First-principles data

compound, symmetry, theory, formation energy [eV per atom]
PtSn2NbS8, P2/m, rev-vdW-DF2, -0.6